According to TPSS, Li₅AlO₄(010) surface (Pmmn) (9.6 Å thick) (remark: doubtful: it includes the strain energy of another functional's geometry) has a surface energy γ of 1.0 J/m2.
At the DFT (PBEsol) level, Cu3Au-type MnNi₃(111) surface (8.2 Å thick) (remark: doubtful: it includes the strain energy of another functional's geometry) shows a surface energy γ of 2.8 J/m2.
According to DFT (PBEsol), Zn₆SeTe₅(100) surface (C2) (19.1 Å thick) has a surface energy γ of 0.3 J/m2.
At the DFT-LDA level, YVSi₂(010) surface (Pmc2₁) (16.1 Å thick) (remark: doubtful: it includes the strain energy of another functional's geometry) shows a surface energy γ of 1.8 J/m2.
According to DFT (PBE), the (11-20) surface of In2PSb (R3m) (4.4 Å film) has a surface energy γ of 0.3 J/m2.
According to PET-OMat-S (machine-learned potential), the (010) surface of PdNiSi2 (Pmc21) (17.8 Å film) has a surface energy γ of 1.5 J/m2.
At the DFT (PBEsol) level, the (001) surface of strontianite (SrCO₃) (16.8 Å thick) shows a surface energy γ of 0.6 J/m2.
According to PW91, MgAg₃(100) surface (I4/mmm) (8.1 Å thick) (remark: doubtful: it includes the strain energy of another functional's geometry) has a surface energy γ of 0.9 J/m2.